| crystal | symmetry | system | theory | result |
|---|---|---|---|---|
| WNi2 | P6/mmm | - | AM05 | average volume per atom 12.0 Å^3/atom |
| Pb2Si7Ge | Cm | - | r²SCAN | ρ 4.809 g/cm³; mean distance to the closest neighbouring atom 2.419 Å; lattice parameter a 21.18 Å; length of lattice vector b 4.041 Å; unit-cell edge length c 5.726 Å; conventional unit cell angle β 105.6 deg |
| NaF3(11-20) slab | R-3m | slab thickness = 5.6 Å | HSE | calculated minimum direct energy gap 4.237 eV |
| YSi3 | I4/mmm | tungsten replacing yttrium (WY) (17-fold site), 1 of 8 replaced | SOGGA | energy of substitution 3.74 eV |